{"formula": "Cu2HfSSe2", "sg": "#2", "case": "neutral Se vacancy defect (VSe) (4-fold site), 24-atom cell", "xc": "HSE", "theoretical widest gap near the Fermi level [eV]": 1.468, "theoretical gap between filled and empty levels [eV]": 1.468}
{"formula": "Si5C3Sn2", "sg": "Cm", "xc": "r²SCAN", "formation energy [eV per atom]": 0.3}
{"formula": "intermetallic Co2PdNi6", "sg": "#12", "case": "(001)-oriented surface, 7.1 Å film", "xc": "r²SCAN+SOC", "magnetic moment [μB per atom]": 1.0}
{"formula": "chromium silver sulfide CrAg3S4", "sg": "#121", "case": "neutral S vacancy defect (VS), 32-atom cell", "xc": "r²SCAN", "remark": "doubtful: the run may have ended in a false, metastable or unconverged electronic or spin state", "net spin moment of the cell [μB]": 4.002, "largest spin moment on one atom [μB]": 1.723}
{"formula": "tantalum tungsten nitride TaWN", "sg": "#157", "xc": "GGA-PBEsol", "formation energy [eV per atom]": -0.6}
{"formula": "calcium nitride", "sg": "#12", "case": "(001)-oriented surface, 15.1 Å film", "xc": "PBEsol+D3(BJ)", "work function [eV]": 1.9}
{"formula": "SnGeSi2O8", "sg": "#10", "case": "Sb atom occupying a Sn lattice site (SbSn), 1 in 4", "xc": "r²SCAN", "remark": "doubtful", "substitution energy [eV]": 3.0}
{"formula": "La9In3O2", "sg": "P-3m1", "case": "Sc substituting for In (site 2 of 2), 1 in 6", "xc": "PET-OMAD-S (machine-learned potential)", "substitution energy [eV]": 1.4}
{"formula": "intermetallic Fe2PtPd", "sg": "#123", "case": "(110)-oriented surface, 7.6 Å film", "xc": "HSE", "remark": "doubtful: it includes the strain energy of another functional's geometry", "surface energy [J/m²]": 1.8}
{"formula": "lanthanum palladium nickel germanide LaPdNiGe2", "sg": "#129", "case": "(100)-oriented surface, 6.3 Å film", "xc": "r²SCAN", "mean distance to the nearest neighbour [Å]": 2.542, "distance between the film's outermost nuclei [Å]": 4.495, "shortest distance between two atoms [Å]": 2.308}
{"formula": "Ta2Se", "sg": "P4/nmm", "case": "Fe substituting for Ta (14-fold site), 1 in 16", "xc": "GGA-PBEsol", "remark": "doubtful: it includes the strain energy of another functional's geometry", "substitution energy [eV]": 1.1}
{"formula": "Ga6PAs5", "sg": "#5", "xc": "MS0", "hole mass (harmonic mean over directions) [m_e]": 0.126}
{"formula": "Ag2CdSnS3Se", "sg": "#8", "xc": "HSE", "theoretical widest gap near the Fermi level [eV]": 1.161, "theoretical gap between filled and empty levels [eV]": 1.161}
{"formula": "intermetallic InSn", "sg": "#141", "case": "(110)-oriented surface, 5.1 Å film", "xc": "GGA-PBEsol", "surface energy [J/m²]": 0.5}
{"formula": "intermetallic Pd4Ag3", "sg": "#139", "case": "(001)-oriented surface, 14.0 Å film", "xc": "GGA-PBEsol", "surface energy [J/m²]": 1.1}
{"formula": "MgCdHg2S4", "sg": "P-4m2", "xc": "vdW-DF2", "volume [Å³ per atom]": 28}